DFT results

HSE06 on r2SCAN geometries gives an In atom (bonded to 6 O; 3.70 Å from the defect) at an O vacancy holding one H (charge -1; as H on metal; the missing O was bonded to 2 In and 1 Ga; nearest metals Ga at 1.7 Å, In at 2.1 Å, Zn at 2.7 Å, In at 3.4 Å and Zn at 3.5 Å) in amorphous InGaZnO_x (In/Ga/Zn molar ratio 4/2/3) (remark: such values missed their lab check, which had only other elements; a learned potential made the glass; it may ionize in a larger cell; metals trap two of the electrons, and in HSE06 such forms are almost never as stable as charge +1; includes a lasting rearrangement of the glass) a ¹¹⁵In quadrupolar coupling constant C_Q of -168 MHz.
HSE06 on r2SCAN geometries predicts that an In atom (bonded to 6 O; 3.19 Å from the defect) at an O vacancy holding one H (charge -1; as H on metal; the missing O was bonded to 1 In and 2 Ga; nearest metals Ga at 1.7 Å, Ga at 1.9 Å, In at 2.0 Å, In at 3.2 Å and Ga at 3.2 Å) in a-In-Ga-O (cation ratio In:Ga = 3:1) (remark: such values missed their lab check, which had only other elements; a learned potential made the glass; it may ionize in a larger cell; metals trap two of the electrons, and in HSE06 such forms are almost never as stable as charge +1) has a ¹¹⁵In quadrupolar coupling constant C_Q of -298 MHz.
HSE06 on r2SCAN geometries gives an In atom (bonded to 4 O at 1.97 to 2.21 Å) in low-density a-InGaZnO4 model with ρ = 5.24 g·cm⁻³ (defect-free, melt-quenched sample 7) (remark: such values missed their lab check, which had only other elements; a learned potential made the glass; the sign means little, as η is near 1) a ¹¹⁵In quadrupolar coupling constant C_Q of -372 MHz.
r2SCAN with semicore states gives an In atom (bonded to 5 O at 2.07 to 2.23 Å) (the higher in coupling of 2 such) in amorphous InGaZnO_x (In/Ga/Zn molar ratio 3/1/2) (defect-free, melt-quenched sample 2) (remark: such values missed their lab check, which had only other elements; a learned potential made the glass) a ¹¹⁵In quadrupolar coupling constant C_Q of 349 MHz.
LAK on r2SCAN geometries predicts that an In atom (bonded to 6 O; 3.16 Å from the defect) at interstitial H (charge +1; as a hydroxyl; nearest metals In at 2.6 Å, Zn at 2.6 Å, In at 2.7 Å, In at 3.1 Å and In at 3.2 Å) in a-In-Zn-O (cation ratio In:Zn = 2:1) (remark: such values missed their lab check, which had only other elements; a learned potential made the glass; includes a lasting rearrangement of the glass; the sign means little, as η is near 1) has a ¹¹⁵In quadrupolar coupling constant C_Q of -285 MHz.
HSE06 on r2SCAN geometries gives an In atom (bonded to 6 O at 2.06 to 2.43 Å) in amorphous InGaZnO_x (In/Ga/Zn molar ratio 2/2/1) (defect-free, melt-quenched sample 6) (remark: such values missed their lab check, which had only other elements; a learned potential made the glass) a ¹¹⁵In quadrupolar coupling constant C_Q of -292 MHz.
r2SCAN with semicore states gives an In atom (bonded to 5 O at 2.07 to 2.22 Å) in amorphous In-Ga-Zn oxide (In:Ga:Zn = 4:1:1) (defect-free, quenched sample 2) (remark: such values missed their lab check, which had only other elements; a learned potential made the glass) a ¹¹⁵In quadrupolar coupling constant C_Q of 295 MHz.
HSE06 on r2SCAN geometries gives an In atom (bonded to 5 O at 2.02 to 2.27 Å) in amorphous In-Ga-Zn oxide (In:Ga:Zn = 2:1:2) (defect-free, quenched sample 3) (remark: such values missed their lab check, which had only other elements; a learned potential made the glass; the sign means little, as η is near 1) a ¹¹⁵In quadrupolar coupling constant C_Q of -208 MHz.
r²SCAN predicts that an In atom (bonded to 7 O; to 6 O without the defect; 3.19 Å from the defect) at an O vacancy holding one H (charge -1; as H on metal; the missing O was bonded to 3 In; nearest metals In at 1.9 Å, In at 2.0 Å, In at 2.4 Å, In at 2.7 Å and Zn at 4.0 Å) in a-In-Zn-O (cation ratio In:Zn = 5:1) (remark: such values missed their lab check, which had only other elements; a learned potential made the glass; the structure isn't a minimum in HSE06; it may ionize in a larger cell; metals trap two of the electrons, and in HSE06 such forms are almost never as stable as charge +1) has a ¹¹⁵In quadrupolar coupling constant C_Q of 214 MHz and an electric field gradient asymmetry parameter of 0.54.
LAK on r2SCAN geometries gives an In atom (neighbours O at 2.05, 2.13, 2.19 and 2.20 Å; H at 1.88 Å; nearest metal In at 3.32 Å; 1.88 Å from the defect) at an O vacancy holding one H (charge +1; as H on metal; the missing O was bonded to 3 In; nearest metals In at 2.2 Å, In at 2.2 Å, In at 2.3 Å, In at 3.8 Å and In at 3.8 Å) in amorphous In2O3 (remark: such values missed their lab check, which had only other elements; a learned potential made the glass) a ¹¹⁵In quadrupolar coupling constant C_Q of -189 MHz and an electric field gradient asymmetry parameter of 0.23.
LAK on r2SCAN geometries predicts that an In atom (bonded to 6 O; 3.68 Å from the defect) at interstitial H (charge +1; as a hydroxyl; nearest metals Ga at 2.4 Å, In at 2.7 Å, In at 2.8 Å, Ga at 3.1 Å and Ga at 3.3 Å) in a-In-Ga-O (cation ratio In:Ga = 1:1) (remark: such values missed their lab check, which had only other elements; a learned potential made the glass) has a ¹¹⁵In quadrupolar coupling constant C_Q of 255 MHz.
HSE06 on r2SCAN geometries predicts that an In atom (bonded to 6 O at 2.15 to 2.32 Å) in amorphous In-Ga-Zn oxide (In:Ga:Zn = 5:1:6) (defect-free, quenched sample 1) (remark: such values missed their lab check, which had only other elements; a learned potential made the glass) has a ¹¹⁵In quadrupolar coupling constant C_Q of 113 MHz.